DFT results

DFT-HSE06 predicts that missing O atom with 2 H atoms added, near the boundary of amorphous HfO2 on amorphous In2O3 (6.5 Å into the a-In2O3 from interface 1) (remark: one site in one model; a lower structure may be missing; the passivant doesn't stay bonded at the defect; a nearby site is lower; a lower state of another sort isn't counted; includes a wider rearrangement of the stack; an unsure charge correction; not checked against measurements) has an interstitial-H binding energy (positive if bound) relative to 2 separate H_i 4.9 Å into amorphous In2O3, Fermi energy at the a-In2O3 VBM of 0.14 eV, a binding energy, positive = bound, referenced to 2 separate H interstitial atoms 4.9 Å into the amorphous In2O3, at E_F = E_mid(a-In2O3) of 0.14 eV and a BE (positive if bound) vs. 2 separate interstitial H 4.9 Å into a-In2O3, E_F set at the a-In2O3 CBM of 0.14 eV. CCSD(T)//ωB97X-D3(BJ) predicts that the gas-phase DEA reaction BOF2 + e⁻ → BF2 + O⁻ (remark: not checked against measurements) has a 0 K thermochemical threshold energy of 4.26 eV. r2SCAN with semicore states predicts that an O atom (bonded to 3 Ga at 1.90 to 2.00 Å) in amorphous Ga-Zn oxide (Ga:Zn = 2:1) (defect-free, quenched sample 1) (remark: such values missed their lab check; a learned potential made the glass) has a ¹⁷O quadrupole coupling constant (C_Q) of 6.81 MHz. transition-state theory on rev-vdW-DF2//r2SCAN+rVV10 gives the reaction HfCp(NMe2)3 → Hf(C5H5)(NMe2)2* + NMe2* (HfCp(NMe2)3 = (cyclopentadienyl)tris(dimethylamido)hafnium) at a full inhibitor layer of acetic acid (bound by AcOH → C2H3O2* + ½ H2; 7.6 per nm²), less one molecule per cell, on clean ruthenium (0001) surface (supercell area 1.57 nm², p_gas = 10 Pa) (remark: not checked against measurements; from a constrained structure, not a true saddle; with estimated vibrations) a log k (base 10, k in s⁻¹) for the surface reaction from the adsorbed state at 250 °C of -33.2. LAK on r2SCAN geometries gives an O atom (bonded to 2 In, 1 Ga and 1 Zn; 2.53 Å from the defect) at interstitial H (charge -1; as H on metal; nearest metals Zn at 1.7 Å, In at 2.0 Å, Ga at 2.5 Å, Zn at 3.0 Å and In at 3.1 Å) in amorphous mixed oxide of indium, gallium and zinc in the atomic proportions 4:2:3 (remark: such values missed their lab check; a learned potential made the glass; usually not the lowest form at this charge; includes a lasting rearrangement of the glass) a ¹⁷O quadrupole coupling constant (C_Q) of 2.95 MHz. scalar-relativistic r2SCAN predicts that a neutral Se atom interacting with a neutral Sr atom in vacuum (lowest-energy state found, separate α and β spatial orbitals) has a ⟨S²⟩ value at R = 1.3 Å of 2.00, a ⟨S²⟩ value at R = 1.4 Å of 0.05, a ⟨S²⟩ value at R = 1.5 Å of 2.00, a ⟨S²⟩ value at R = 1.6 Å of 2.00, a ⟨S²⟩ value at R = 1.8 Å of 0.00 and a ⟨S²⟩ value at R = 2 Å of 0.00. a collision-limit estimate on CCSD(T)//PBE0-D3(BJ) gives the gas-phase reaction Zr(MeCp)(OH)3 → Zr(MeCp)(OH)2 + OH (remark: not checked against measurements) a log10 of an upper bound on the high-pressure rate constant in s⁻¹ at 200 °C of -36.0, a log10 of an upper bound on the high-pressure rate constant in s⁻¹ at 300 °C of -26.6 and a log10 of an upper bound on the high-pressure rate constant in s⁻¹ at 400 °C of -20.1. r2SCAN+rVV10 gives the reaction HfCl4 → HfCl3* + Cl* (opening one of the surface's Si-N bonds) on a-Si3N4 (F: 4.3 nm⁻², NH: 4.3 nm⁻²) (A = 1.16 nm² per cell) (remark: this method missed its lab check on barriers; its edge-sharing tetrahedra may be unusually reactive; one patch of a glass that a learned potential made; the saddle covers only part of the step; the slab has a lower form) an E_TS − E_IS, with the adsorbed state as initial state (IS) of 1.23 eV and an E_TS relative to the separated reactants of 0.26 eV. RPBE//r2SCAN+rVV10 gives the reaction O-AlMe2* + O3 → O-AlMe(CH2-OOOH)* (oxidant's insertion; following O-H* + AlMe3 → O-AlMe2* + CH4; the grafted Al is bonded to one O and one OH of the surface) on hydroxylated α-Al2O3(0001), with 15.3 bridging OH per nm² (1.37 nm² cell) (remark: not checked against measurements; a higher saddle may lie on the way; one determinant describes ozone poorly; other bonds change too) a reverse barrier of 2.18 eV. ωB97X-D3(BJ) gives gaseous WF2 (name: tungsten difluoride) (remark: a ground state's spin is unsure) a net atomic charge of tungsten in the Hirshfeld scheme of 0.36 e, a Hirshfeld charge on each F atom of -0.18 e, a spin population (Hirshfeld) of the tungsten atom of 2.02 and a Hirshfeld atomic spin population of each F of -0.01. DFT-HSE06 predicts that a Cr interstitial in macedonite (lead titanium oxide) (remark: a lower state may be missing; a less sure level; this method missed its lab check on levels) has a PL FWHM (300 K, electron capture, initial charge +3) of 0.49 eV. harmonic transition-state theory on r2SCAN+rVV10//rev-vdW-DF2 predicts that the reaction HCOOH* → COOH* + H* on Mo(110) precovered with 8.9 Cl per nm² (1.12 nm² cell) (remark: the same calculation in rev-vdW-DF2 missed its lab check on clean surfaces' barriers; the layer rearranges into a higher form than its reference, and a lower one may exist) has a log10 k_fwd (s⁻¹) at 200 °C of 0.5, a log10 k_fwd (s⁻¹) at 300 °C of 2.2, a log10 k_fwd (s⁻¹) at 400 °C of 3.4, a log10(k_rev/s⁻¹) at 300 °C, per site at unit coverages of 2.8 and a log10 γ (reaction probability per gas-phase collision with the surface, no blocking by the layer, 300 °C) of -10.7.